MnPdO4 (manganese palladium oxide) [No. 14], transition: Néel
functional: HSE06 fit to orders
Curie-Weiss temperature by the fit to orders in HSE06: -42 K